First-principles data

Task: estimate the GGA-PBEsol result for La2Mn3ZnSn4 [P-4m2] (remark: not the ground state).
Answer: density of states within about 0.2 eV of the Fermi level 0.703 states/eV per atom, spin polarisation near the Fermi level -43.88 % and largest spin moment on one atom 3.439 μB

Task: estimate the HSE12s result for Zr2Si [P4/nmm].
Answer: density of states within about 0.2 eV of the Fermi level 0.564 states/eV per atom

Q: What does HSEsol give for CaSnSb2O8 [C2/m]?
A: The computed band gap is 2.37 eV.

Task: estimate the B1WC result for NaCd2InS4 [Fmm2].
Answer: reflectance at 589 nm 16.82 %, refractive index at 589 nm 2.391, extinction coefficient at 589 nm 0.000, refractive index at 193 nm 2.572 and extinction coefficient at 193 nm 1.455

Task: estimate the PBEsol+DMFT result for Co3RhAl4 [Im-3m].
Answer: computed band gap 0.00 eV

Task: estimate the r²SCAN result for Sn9Si7 [P3m1] (+1.5% biaxial strain in the (0001) plane, other dimensions held).
Answer: mean distance to the nearest neighbour 2.604 Å, shortest distance from Si to its first shell of neighbours 2.356 Å and longest distance from Si to its first shell of neighbours 2.649 Å

Task: estimate the rVV10 result for CS2 [P4_2/mnm] (pressurized to 0.5 GPa).
Answer: computed smallest direct gap 2.524 eV

Q: What does PET-OMat-S (machine-learned potential) give for As3Al2N3P2 [Cm]?
A: The shear modulus (Hill average) is 25.07 GPa, the Young's modulus (Hill average) is 62.76 GPa, the Poisson's ratio (Hill average) is 0.252, the longitudinal speed of sound in a polycrystal is 4.553 km/s, the transverse speed of sound in a polycrystal is 2.623 km/s and the elastic Debye temperature is 334.4 K.